First-principles data

* RuSi (ruthenium monosilicide) (No. 221), I trapped at a vacancy of Si, I next to 8 Ru and 6 Si: r2SCAN meta-GGA ħω_min of the three I normal modes (frozen host) 23 meV, I vibrational energy ħω (middle of three modes, frozen host lattice) 23 meV, highest I vibrational frequency ħω in the rigid-lattice approximation 23 meV
* CoSi (cobalt monosilicide) (No. 198), I trapped at a vacancy of Co, I next to 6 Co and 7 Si, one Si atom moved from its own site to a site of Co: r2SCAN meta-GGA ħω_min of the three I normal modes (frozen host) 24 meV, I vibrational energy ħω (middle of three modes, frozen host lattice) 24 meV, highest I vibrational frequency ħω in the rigid-lattice approximation 27 meV